Simulation summary

At the MACE-MPA-0 (machine-learned potential) level, hexagonal CoNb3Hf3Sb2 (space group P-62m, #189) shows a volume per atom of 19.3 Å³/atom.

At the PBEsol level, tetragonal HgCd2BeTe4 (space group I-42m, #121) shows a volume per atom of 30.7 Å³/atom.

At the PBEsol level, trigonal Zn2CaSrSi2 (space group P-3m1, #164) shows a volume per atom of 21.7 Å³/atom.

According to MACE-MPA-0 (machine-learned potential), rhombohedral Mo2VTi2 (space group R-3m, #166) has a volume per atom of 15.6 Å³/atom.